[r2SCAN+rVV10] amorphous InGaZnO4 surface at a coverage of 6.9 OH per nm², Zr atom (in C4H13N2OZr; bonded to O and 2 N, and to 2 O of the surface) of the adsorbed product of the step O-Zr(NMe2)3* + H2O → O-Zr(NMe2)2(OH)* + HNMe2 (earlier: Zr(NMe2)4 binds at O-H and loses NMe2 as HNMe2), at a coverage of 0.86/nm² (remark: one small patch, and a learned potential made the glass; the surface is metastable, as it has a lower form; the product may have lower forms): Zr–O bond length = 2.06 angstrom, minimum Zr–N bond length = 2.07 angstrom, largest bond length d(Zr–N) = 2.30 angstrom, distance from Zr to the nearest surface O atom = 1.93 angstrom, max. Zr-O bond length (adsorbate-substrate) = 2.16 angstrom, height h above the top non-H atom of the adsorbate-free slab = 0.1 angstrom